With rev-vdW-DF2, we obtain for cluster of 6 In atoms on Si(111) terminated by a single H on each top Si atom (lowest form found, unreacted with the surface) (remark: the same calculation in r2SCAN+rVV10 missed its lab check; a larger cell may hold a lower, longer shape) a cluster binding energy per atom vs. separated adatoms on the surface (positive = bound) of 0.86 eV and an E_b = (E_slab + n E_atom − E_cluster/slab)/n of 1.65 eV.

Calculations on 6-atom Cu nucleus on a Ru(0001) substrate (lowest form found, unreacted with the surface) with RPBE (remark: the same calculation in r2SCAN+rVV10 missed its lab check) yield a cluster binding energy per atom vs. separated adatoms on the surface (positive = bound) of 0.22 eV, a dissociation energy for loss of one atom as an isolated adatom of 0.34 eV, an energy per atom above the bulk-metal reference of 0.03 eV, an E_b = (E_slab + n E_atom − E_cluster/slab)/n of 3.01 eV, an E_frag (4 + 2 atoms, fragments adsorbed) of 0.53 eV and an E_frag (3 + 3 atoms, fragments adsorbed) of 0.48 eV.

With r²SCAN+rVV10, we obtain for a 4-atom W cluster on TiN(111), with a full layer of O in the places of the next N, and H on one O in three (lowest form found, unreacted with the surface) (remark: this method missed its lab check; a much lower form may have been missed; rests on an intact structure that is metastable against reacting with the surface; an idealized termination) a cluster binding energy per atom vs. separated adatoms on the surface (positive = bound) of 1.87 eV, a dissociation energy for loss of one atom as an isolated adatom of 3.19 eV, an energy per atom above the bulk-metal reference of 3.97 eV, an E_b = (E_slab + n E_atom − E_cluster/slab)/n of 4.38 eV and an E_frag (2 + 2 atoms, fragments adsorbed) of 4.43 eV.

With rev-vdW-DF2, we obtain for an adsorbed tantalum cluster of 2 atoms on single-layer WS₂ (lowest form found, unreacted with the surface) (remark: the same calculation in r2SCAN+rVV10 missed its lab check; a much lower form may have been missed; rests on an intact structure that is metastable against reacting with the surface) a cluster binding energy per atom vs. separated adatoms on the surface (positive = bound) of 1.45 eV, a dissociation energy for loss of one atom as an isolated adatom of 2.90 eV, an energy per atom above the bulk-metal reference of 4.56 eV and an E_b = (E_slab + n E_atom − E_cluster/slab)/n of 3.70 eV.

Calculations on a supported Al_6 cluster on θ-TaN(0001) terminated by a complete NH layer at the next N positions (lowest form found, unreacted with the surface) with RPBE (remark: the same calculation in r2SCAN+rVV10 missed its lab check; a lower flat form between the capping groups may have been missed; a cluster changed between flat and heaped in this method; the flat form may be barely stable, or a saddle; an idealized termination) yield a cluster binding energy per atom vs. separated adatoms on the surface (positive = bound) of -0.39 eV, a dissociation energy for loss of one atom as an isolated adatom of -0.57 eV, an energy per atom above the bulk-metal reference of 0.58 eV, an E_b = (E_slab + n E_atom − E_cluster/slab)/n of 2.58 eV and an E_frag (3 + 3 atoms, fragments adsorbed) of -0.17 eV.

With PBEsol, we obtain for an adsorbed gold cluster of 4 atoms on single-layer WSe₂ (lowest form found, unreacted with the surface) (remark: the same calculation in r2SCAN+rVV10 missed its lab check) a cluster binding energy per atom vs. separated adatoms on the surface (positive = bound) of 1.27 eV, a dissociation energy for loss of one atom as an isolated adatom of 2.08 eV, an energy per atom above the bulk-metal reference of 1.45 eV, an E_b = (E_slab + n E_atom − E_cluster/slab)/n of 2.28 eV and an E_frag (2 + 2 atoms, fragments adsorbed) of 1.31 eV.

Calculations on Rh_4 cluster adsorbed on a freestanding MoS₂ monolayer with a top-side S vacancy concentration of 1/16 (lowest form found, unreacted with the surface) with PBEsol (remark: the same calculation in r2SCAN+rVV10 missed its lab check; each separated part has a vacancy of its own; rests on an intact structure that is metastable against reacting with the surface) yield a cluster binding energy per atom vs. separated adatoms on the surface (positive = bound) of -0.33 eV, a dissociation energy for loss of one atom as an isolated adatom of -0.69 eV and an E_frag (2 + 2 atoms, fragments adsorbed) of 0.20 eV.

With rev-vdW-DF2, we obtain for Cu4 cluster adsorbed on the clean (-111) surface of monoclinic HfO₂ (lowest form found, unreacted with the surface) (remark: the same calculation in r2SCAN+rVV10 missed its lab check) a cluster binding energy per atom vs. separated adatoms on the surface (positive = bound) of 1.07 eV, a dissociation energy for loss of one atom as an isolated adatom of 1.69 eV, an energy per atom above the bulk-metal reference of 1.27 eV, an E_b = (E_slab + n E_atom − E_cluster/slab)/n of 2.33 eV and an E_frag (2 + 2 atoms, fragments adsorbed) of 0.69 eV.

With PBEsol, we obtain for 5-atom W nucleus on a Ta(110) substrate (lowest form found, unreacted with the surface) (remark: the same calculation in r2SCAN+rVV10 missed its lab check) a cluster binding energy per atom vs. separated adatoms on the surface (positive = bound) of 0.71 eV, a dissociation energy for loss of one atom as an isolated adatom of 0.76 eV, an energy per atom above the bulk-metal reference of 1.20 eV, an E_b = (E_slab + n E_atom − E_cluster/slab)/n of 7.95 eV and an E_frag (3 + 2 atoms, fragments adsorbed) of 1.45 eV.

With HSE06+D3(BJ)//r²SCAN+rVV10, we obtain for Al_6/GaN(10-10) (clean surface) (lowest form found, unreacted with the surface) (remark: the same calculation in r2SCAN+rVV10 missed its lab check; a larger cell may hold a lower, longer shape; the flat form isn't level) a cluster binding energy per atom vs. separated adatoms on the surface (positive = bound) of 0.71 eV, an E_b = (E_slab + n E_atom − E_cluster/slab)/n of 3.75 eV and an E_frag (4 + 2 atoms, fragments adsorbed) of 1.10 eV.

With r²SCAN+rVV10, we obtain for 4-atom Zn nucleus on a W(110) substrate (lowest form found, unreacted with the surface) (remark: this method missed its lab check) a cluster binding energy per atom vs. separated adatoms on the surface (positive = bound) of 0.20 eV, a dissociation energy for loss of one atom as an isolated adatom of 0.35 eV, an energy per atom above the bulk-metal reference of -0.48 eV, an E_b = (E_slab + n E_atom − E_cluster/slab)/n of 2.16 eV and an E_frag (2 + 2 atoms, fragments adsorbed) of 0.44 eV.

Calculations on a cluster of 5 Ru atoms on the clean β-Si₃N₄(0001) surface (lowest form found, unreacted with the surface) with r²SCAN+rVV10 (remark: this method missed its lab check; the surface is metastable, as it has a lower form) yield a cluster binding energy per atom vs. separated adatoms on the surface (positive = bound) of 0.10 eV, a dissociation energy for loss of one atom as an isolated adatom of -0.10 eV, an energy per atom above the bulk-metal reference of 1.25 eV, an E_b = (E_slab + n E_atom − E_cluster/slab)/n of 5.42 eV and an E_frag (3 + 2 atoms, fragments adsorbed) of -0.73 eV.